* monoclinic ordered PbS₀.₂₅Te₀.₇₅ in No. 6: DFT-PBEsol average distance from the Pb site to its first coordination shell 3.152 Å